At the HSE06 level, a (101) film of Pt4Au (about 10 Å thick ({531} on the underlying cubic axes), with Ni for the outermost Pt) shows a density of states within about 0.2 eV of the Fermi level of 0.413 states/eV per atom, a spin polarisation near the Fermi level of -21.31 % and a largest spin moment on one atom of 1.485 μB.
According to PBEsol, the Mg4Ag5Bi(110) surface [P4/mmm] (film 9.5 angstroms in thickness) has a density of states within about 0.2 eV of the Fermi level of 0.337 states/eV per atom.
According to SOGGA, the Co2Pd2Ni3(110) surface [Imm2] (film 10.4 angstroms in thickness) has a density of states within about 0.2 eV of the Fermi level of 1.272 states/eV per atom, a spin polarisation near the Fermi level of -78.55 % and a largest spin moment on one atom of 1.973 μB.
At the r2SCAN+rVV10 level, the MnNiSe2(10-10) surface [P-3m1] (film 12.6 angstroms in thickness) shows a density of states within about 0.2 eV of the Fermi level of 0.633 states/eV per atom, a spin polarisation near the Fermi level of -17.51 % and a largest spin moment on one atom of 4.547 μB.
At the r2SCAN level, the ε-dititanium nitride(110) surface (film 6.9 angstroms in thickness) shows a density of states within about 0.2 eV of the Fermi level of 0.785 states/eV per atom.
At the r2SCAN level, Ni4CuAl3 [P4/mmm] shows a density of states within about 0.2 eV of the Fermi level of 0.457 states/eV per atom.
At the PBEsol level, the La2Pd2Cu(100) surface [Immm] (film 6.8 angstroms in thickness) shows a density of states within about 0.2 eV of the Fermi level of 0.994 states/eV per atom.
According to PBEsol, the Mg4Sn3(110) surface [Immm] (film 7.9 angstroms in thickness) (remark: doubtful) has a density of states within about 0.2 eV of the Fermi level of 0.537 states/eV per atom.
At the r2SCAN level, the AgCuAl3(110) surface [I4mm] (film 7.9 angstroms in thickness) shows a density of states within about 0.2 eV of the Fermi level of 0.416 states/eV per atom.
According to vdW-DF3-opt1, the (010) surface of Nb2IrPdSi2 [Pmc21] (22.0 Å film) has a density of states within about 0.2 eV of the Fermi level of 0.672 states/eV per atom.
At the MS-PBEl level, V3Te2 [I4/mmm] shows a density of states within about 0.2 eV of the Fermi level of 0.740 states/eV per atom.
At the r2SCAN level, the La2Ni2Ga(100) surface [C2/c] (film 13.6 angstroms in thickness) shows a density of states within about 0.2 eV of the Fermi level of 0.640 states/eV per atom.